Calculated properties

(010) Sc3AsTe3 surface (P21/m, #11), film 3.9 angstroms in thickness by DFT (LDA) (remark: doubtful: it includes the strain energy of another functional's geometry) => surface energy 0.79 J m⁻²
potassium thallium gold telluride (KTlAu2Te2) (P-3m1, #164), (11-20) surface plane, film 4.7 angstroms in thickness by MS0 => valence band maximum below the vacuum level 4.09 eV